## non-crystalline SiO<sub>2</sub> with 4.1 surface OH groups per square nanometer, reaction O-H* + IiPr → O* and (IiPr·H)* (IiPr = 1,3-diisopropylimidazol-2-ylidene), lateral cell area 1.45 nm², under 10 Pa of gas
transition-state theory on optB88-vdW//r2SCAN+rVV10 results
remark: r2SCAN+rVV10 missed its lab check on sticking probabilities; no saddle was found; one patch of a glass that a learned potential made; the reference surface relaxed to a lower form; the slab has a lower form
base-10 logarithm of the per-site forward rate in s⁻¹ at 250 °C, assuming no reverse reaction: 4.3

## nitrogen incorporated in place of oxygen in an amorphous In-Ga-O network (In-to-Ga ratio of 1 to 1), at an O site with original bond lengths of 1.84 and 1.84 Å (Ga–O) and 2.18 Å (In–O)
HSE06 results
remark: a learned potential made the glass; not checked against measurements, and a related check on crystals missed; a single hole may be bound too weakly; one site in one model; includes a lasting rearrangement of the glass
donor level (+/0) below E<sub>c</sub>: 0.34 eV
donor level (+/0) above E<sub>v</sub>: 2.47 eV

## the reaction Ru(Me-amd)* + H* → Ru* + HMe-amd* on Ru(0001), HMe-amd: N,N'-dimethylacetamidine, Me-amd: N,N'-dimethylacetamidinate
harmonic transition-state theory on optB88-vdW//rev-vdW-DF2 results
remark: the same calculation in rev-vdW-DF2 missed its lab check on barriers; the saddle is only one stage's, and another may be higher; DFT didn't follow the whole path
200 °C forward rate constant per site at unit coverages, log10(k/s⁻¹): -1.0
300 °C forward rate constant per site at unit coverages, log10(k/s⁻¹): 1.5
400 °C forward rate constant per site at unit coverages, log10(k/s⁻¹): 3.2
log10(k<sub>rev</sub>/s⁻¹) at 300 °C, per site at unit coverages: 4.4

## dissociation of adsorbed SiClN(CH<sub>3</sub>)<sub>2</sub> into adsorbed N(CH<sub>3</sub>)<sub>2</sub> and SiCl on Si-terminated ZrSi<sub>2</sub>(021) (lattice parameters c < a < b)
optB88-vdW//rev-vdW-DF2 results
remark: not checked against measurements
ΔE<sub>rxn</sub> (species adsorbed separately): -0.72 eV

## clean cobalt (0001) surface, reaction Ru(tmm)(CO)3 → Ru(tmm)(CO)2* + CO* (Ru(tmm)(CO)3 = tricarbonyl(trimethylenemethane)ruthenium) at a full inhibitor layer of acetylacetone (enol) (bound by Hacac → C5H7O2* + ½ H2; 2.7 per nm²), lateral cell area 1.47 nm², under 10 Pa of gas
transition-state theory on rev-vdW-DF2//r2SCAN+rVV10 results
remark: not checked against measurements; from a constrained structure, not a true saddle; the inhibitors move aside, over an unknown barrier; with estimated vibrations
Arrhenius E<sub>a</sub> of the reaction from the adsorbed state at 250 °C: 1.73 eV
log10 of the first-order rate constant for reaction of the adsorbed species, in s⁻¹, at 250 °C: -4.2
log10(k<sub>rev</sub>/s⁻¹) at 250 °C: -0.8
base-10 logarithm of the per-site forward rate in s⁻¹ at 250 °C, assuming no reverse reaction: -14.5

## InGaZnO<sub>4</sub> in the amorphous phase, O atom (bonded to 2 In and 2 Ga; 2.59 Å from the defect) at an O vacancy holding two H (charge 0; as two H on metals; the missing O was bonded to 3 In and 1 Zn; nearest metals Zn at 1.9 Å, In at 2.2 Å, In at 2.2 Å, In at 2.3 Å and Zn at 3.0 Å)
LAK on r2SCAN geometries results
remark: such values missed their lab check; a learned potential made the glass; the sign means little, as η is near 1
oxygen-17 quadrupolar coupling C_Q: 2.30 MHz

## WI<sub>2</sub>/W(110) adsorption system
optB88-vdW//rev-vdW-DF2 results
remark: the same calculation in rev-vdW-DF2 missed its lab check; a bond is so stretched that an adsorbate may be little more than its pieces; some starts fell apart, so it may be short-lived
E<sub>f</sub> [reference phases: W(s), HI(g), H<sub>2</sub>(g)]: -3.46 eV

## gas-phase association complex of C<sub>6</sub>H<sub>5</sub>NH<sub>2</sub> and cyclo-(OSiH<sub>2</sub>OSiH<sub>2</sub>OSiH<sub>2</sub>OSiH<sub>2</sub>) preceding formation of C<sub>6</sub>H<sub>5</sub>NHSiH<sub>2</sub>OSiH<sub>2</sub>OSiH<sub>2</sub>OSiH<sub>2</sub>OH, singlet; second reactant: a molecular model of a siloxane ring of four Si; surface modeled: silica
r2SCAN-D4//ωB97X-D3(BJ) results
remark: not checked against measurements
ΔH(298 K) relative to separated reactants: -28.9 kJ/mol

## amorphous In-Ga-Zn-O (In:Ga:Zn = 1:4:1), In atom (bonded to 5 O; 3.36 Å from the defect) at an O vacancy (charge 0; the missing O was bonded to 1 In and 2 Ga; nearest metals Ga at 1.3 Å, Ga at 1.6 Å, In at 2.2 Å, In at 3.4 Å and Ga at 3.4 Å)
r2SCAN results
remark: such values missed their lab check, which had only other elements; a learned potential made the glass
C_Q(¹¹⁵In): 238 MHz
electric field gradient asymmetry parameter: 0.62

## ytterbium-doped wurtzite GaN (25% of cation sites), 0 GPa, Ga<sub>36</sub>Yb<sub>12</sub>N<sub>48</sub> quasirandom supercell, single configuration
LDA results
remark: not checked against measurements
a-axis length: 3.292 angstrom
cell parameter c: 5.203 angstrom

## surface reaction MoF<sub>5</sub>* + Si* → MoF<sub>4</sub>* + SiF* on the Si-terminated Mo<sub>3</sub>Si(110) surface
optB88-vdW//rev-vdW-DF2 results
remark: the same calculation in rev-vdW-DF2 missed its lab check; the path may rise further; only an estimate, as no saddle converged
activation barrier from reactants adsorbed at infinite separation: 0.69 eV

## Al-substituted m-phase Hf<sub>0.5</sub>Zr<sub>0.5</sub>O<sub>2</sub> (P21/c) with an Al cation fraction of 6.25% and a compensating O-vacancy fraction of 1.56%, in-plane lattice fixed to the polar phase's (111) plane at -2% biaxial strain, most stable orientation of this phase, one Hf<sub>15</sub>Zr<sub>15</sub>Al<sub>2</sub>O<sub>63</sub> special quasirandom structure
HSE06 on r2SCAN+rVV10 geometries results
remark: not checked against measurements; the polar phase is strongly distorted; the monoclinic phase is strongly distorted
energy relative to the polar orthorhombic Pca2_1 film: -11.1 meV per formula unit

## the gas-phase reaction AlH2(OMe) → AlH3 + HCHO
ωB97M(2)//PBE0-D3(BJ) results
remark: not checked against measurements; the saddle lies below the separated products
one-step enthalpic barrier at 298 K: 184.6 kJ/mol

## glassy GaF<sub>3</sub>, reaction Ga(CH3)* + F* + Al(CH3)3(g) → Ga(CH3)2* + AlF(CH3)2(g) at a top Ga atom (originally bonded to 5 F), 1.39 nm² surface cell
HSE06-D3(BJ)//r2SCAN+rVV10 results
remark: not checked against measurements; a state may be metastable; one site of one small amorphous model
reaction energy of ligand uptake: -0.28 eV

## gas-phase reaction SbH2(NCO) → SbH + HNCO
ωB97M-V//PBE0-D3(BJ) results
remark: not checked against measurements; the products need a change of spin
one-step enthalpic barrier at 298 K: 203.6 kJ/mol
Gibbs free energy of activation at 298 K and 1 bar (one step): 203 kJ/mol
Gibbs free energy of activation at 500 K and 1 bar (one step): 202 kJ/mol
Gibbs free energy of activation at 700 K and 1 bar (one step): 202 kJ/mol

## gas-phase abstraction reaction of AlH(CH<sub>3</sub>)<sub>2</sub> with OH to give AlH(CH<sub>2</sub>)(CH<sub>3</sub>) and H<sub>2</sub>O
ωB97X-D3(BJ) results
r(C–H) of the reacting bond in the first reactant: 1.11 angstrom
BO_Mayer(C–H) of the reacting bond in reactant 1: 0.93
first reactant's Hirshfeld charge on aluminum: 0.55 e
Hirshfeld partial charge on C at the reaction center of the first reactant: -0.32 e

## reaction RhCp(CO)2* → Rh(cyclo[CCHCHCHCH])(CO)2* + H* on Rh(111) precovered with 5.1 O per nm², surface cell area 1.57 nm²
harmonic transition-state theory on RPBE//rev-vdW-DF2 results
remark: may be too fast, as any rise to the separated fragments isn't counted
log10 of the forward rate constant in s⁻¹ at 200 °C: -1.7
log10 of the forward rate constant in s⁻¹ at 300 °C: 0.8
log10 of the forward rate constant in s⁻¹ at 400 °C: 2.6
log10(s<sub>r</sub>) at 300 °C, with s<sub>r</sub> the reactive sticking coefficient without blocking by the layer: -11.6

## Si(111), with one H on each top Si atom, etch step (*Si)GeH2(OH) → *Si(OH) + GeH2(g) (GeH2 leaving), 1.15 nm² cell
RPBE//r2SCAN+rVV10 results
remark: r2SCAN+rVV10 missed its lab check on barriers; the products lie above the transition state; the saddle covers only part of the step
activation barrier: 1.25 eV
effective activation energy E<sub>a</sub>,eff (largest rise from any state to any subsequent state, desorption included): 1.25 eV

## gas-phase dissociation Rh(allyl)2 → Rh(allyl) + allyl
B2GP-PLYP-D3(BJ)//ωB97X-D3(BJ) results
remark: not checked against measurements
bond dissociation energy D_0: 2.55 eV

## a free-standing (001) film of 2 cation layers cut from non-polar orthorhombic (Pbcn) HfO2, indexed on a 4.9 × 5.7 × 5.2 Å cell, bare
LDA on r2SCAN+rVV10 geometries results
remark: not checked against measurements
E(parent bulk) − E(monoclinic P21/c bulk): 184.9 meV per cation

## isolated neutral Co–Tl atom pair, lowest state found, impact parameter b = 0, vs. E<sub>cm</sub>
scalar-relativistic MP2 results
remark: not checked against measurements
minimum internuclear distance at a collision energy of 300 eV: 0.892 angstrom

## atomic N adsorbed on TiN(111), with a full layer of NH in the places of the next N, at an adsorbate coverage of 1.08 per square nanometre
rev-vdW-DF2 results
remark: an idealized termination; a bond of the surface opens
shortest bond from adsorbate N to surface Ti: 2.00 angstrom

## aqueous-phase reaction [Sn(H<sub>2</sub>O)<sub>5</sub>]²⁺ + C<sub>3</sub>H<sub>4</sub>N<sub>2</sub> → [Sn(C<sub>3</sub>H<sub>4</sub>N<sub>2</sub>)(H<sub>2</sub>O)<sub>3</sub>]²⁺ + 2 H<sub>2</sub>O, ligand, in any protonation state: imidazole
PBE0-D3(BJ)/SMD//B3LYP-D4 with 12 explicit outer waters results
remark: the same calculation in ωB97M-V/SMD missed its lab check; the method's mean absolute error on like measurements is 2.2 log units
decadic logarithm of the complexation constant at 25 °C: 0.5

## gaseous MnCp2⁻, singlet, anion of: bis(cyclopentadienyl)manganese
r2SCAN-D4//ωB97X-D3(BJ) results
electronic energy of the quintet relative to the singlet: 0.80 eV
electronic energy of the septet relative to the singlet: 0.90 eV

## AlN (wurtzite), In content 25% of all cation sites, adjacent basal planes filled in turn by In, Al<sub>36</sub>In<sub>12</sub>N<sub>48</sub> supercell, zero stress, monodomain
PBEsol results
remark: not checked against measurements
elastic modulus C11: 310 GPa
elastic modulus C12: 118 GPa
elastic modulus C13: 102 GPa
elastic modulus C33: 347 GPa
elastic modulus C44: 77 GPa

## copper in Fm-3m, indium impurity atom on the (111) facet, (332) vicinal, no reconstruction, step B (close-packed, triangular microfacet), 11.7 Å terraces, 1 In/7.6 Å of step, vs. first-layer In_Cu at mid-terrace
RPBE on rescaled PBEsol geometries results
remark: not checked against measurements; sensitive to the k-mesh
site energy E<sub>site</sub> of an impurity substituting for a host Cu atom in the step-edge row: -0.14 eV
substitutional site energy at a surface-layer Cu position at the step bottom: 0.64 eV
energy of the adatom site at the step, with the extra Cu atom at its bulk chemical potential: 0.05 eV
site energy as a terrace adatom (extra Cu atom referenced to the bulk): 0.37 eV

## non-crystalline Al<sub>2</sub>O<sub>3</sub> carrying 7.2 OH per nm² of surface, surface O atom (bonded to H and Al, and to W of the adsorbate; level with the adsorbate-free surface's top heavy atom) beside intact adsorbed WOCl4, surface concentration Γ = 0.90 nm⁻²
HSE06 ΔSCF on r2SCAN+rVV10 geometries results
remark: its lab check passed, but had no case like this; one small patch, and a learned potential made the glass; the surface is metastable, as it has a lower form; a bond of the surface opens
O 1s core-level binding energy (CLBE, from the surface's pre-adsorption vacuum level, aligned to one measured peak): 537.24 eV
O 1s binding energy shift relative to the substrate peak: 1.25 eV

## the gas-phase dissociation CH2FCl⁺ → CHFCl + H⁺
ωB97M-V//ωB97X-D3(BJ) results
remark: not checked against measurements
energy of dissociation at 0 K: 6.15 eV

## pristine (101) face of TiO<sub>2</sub> in the anatase structure, ordered monolayer of the phosphonic acid C18H39O3P (R-PO(OH)2 → RPO3H* + H*, R = octadecyl, H* on a surface anion)
optB88-vdW on rev-vdW-DF2 geometries results
remark: this kind of calculation missed its lab check; at one density or more, protons moved, so the layer isn't quite the equation's product
grafting density giving the lowest per-molecule energy (of 2.58, 3.45 and 5.17): 2.58 molecules/nm²

## beta-trisilicon tetranitride, silicon–nitrogen divacancy, N site, CN = 3 (Si), d<sub>avg</sub> = 1.73 Å, M = 3 μB (q = +2), 2 μB (q = +1)
DD-r2SCAN results
remark: the same atoms are lower as another defect; the spin is unsure; such values missed their lab check
E<sub>em</sub>^vert (e⁻ capture, initial q = +2): 5.07 eV
E<sub>abs</sub> for electron photoemission to the conduction band from q = +1 (vertical): 6.81 eV
E<sub>em</sub>^vert (h⁺ capture, initial q = +1): 0.14 eV
vertical hole photoionization energy of the defect in charge state +2: 1.88 eV

## V_O with 2 added H near the a-Al<sub>2</sub>O<sub>3</sub>/a-InGaZn<sub>4</sub>O<sub>7</sub> interface, a-Al<sub>2</sub>O<sub>3</sub> side of interface 1, d = 1.9 Å
HISS results
remark: one site in one model; not checked against measurements
E<sub>b</sub> relative to 2 free H atoms (positive if bound), at fixed charge q = 0: 5.99 eV

## amorphous ternary oxide containing indium and gallium in a mole ratio of 1 to 2, O atom (bonded to 1 In and 2 Ga; to 2 In and 2 Ga without the defect; 3.05 Å from the defect) at an O vacancy holding one H (charge +1; as H on metal; the missing O was bonded to 4 In; nearest metals In at 2.1 Å, In at 2.2 Å, In at 2.3 Å, Ga at 3.3 Å and In at 3.6 Å)
r2SCAN results
remark: not checked against measurements; a learned potential made the glass; without the cell's charged background, about 0.2 eV higher per unit of positive charge; with the core hole its sign may differ
initial-state O 1s core-level binding energy shift relative to the O average in the defect-free film: 0.08 eV
initial-state contribution to the O 1s binding energy shift, referenced to the same atom with no defect present: -0.26 eV